DFT results

Compound  Symmetry  Theory  Result
tetragonal Rb3Ca2H7  I4/mmm  r2SCAN  electron DOS mass mde 2.6 m₀; effective DOS Nc (T = 300 K) 1.1e+20 cm⁻³; E_CB2 − E_CB1 0.60 eV; effective mass (holes) 3.2 m₀; m*_DOS,h 6.6 m₀; effective valence band density of states (300 K) 4.2e+20 cm⁻³
monoclinic PbTcF6  C2/m  r2SCAN  splitting between the top valence band and the next same-spin band 0.00 eV
monoclinic CsBaSbSe4  P21/m  r2SCAN+rVV10  Bader volume averaged over Cs sites 39.4 Å3; Bader volume averaged over Ba sites 28.1 Å3; Bader volume averaged over Sb sites 21.5 Å3; Bader volume averaged over Se sites 40.6 Å3
monoclinic Ag3MnBr2F6  C2/m  r2SCAN+U  closest Mn–F contact distance 1.81 Å; closest Ag–F contact distance 2.46 Å; closest Ag–Br contact distance 2.58 Å
tetragonal Ca2Ni4GaSi3  P-4m2  r2SCAN  C11 193 GPa; C12 52.5 GPa; C13 98.2 GPa; C33 164 GPa; C44 62.2 GPa; C66 38.0 GPa
CsTl2UCl6  R3  HSE06  calculated bandgap 2.85 eV
triclinic C15H11NO3S  P-1  r2SCAN+rVV10  calculated smallest direct gap 2.32 eV
hexagonal Mn4OF6  P63mc  r2SCAN+U  volume per atom 11.6 Å³ per atom